Calculated properties

Task: estimate the HSE result for BaAuF5 [P-1].
Answer: calculated smallest valence-to-conduction band gap at the same k-point 3.545 eV

Task: estimate the HSE result for Ag3AlS4 [Pc].
Answer: calculated VBM–CBM gap 0.00 eV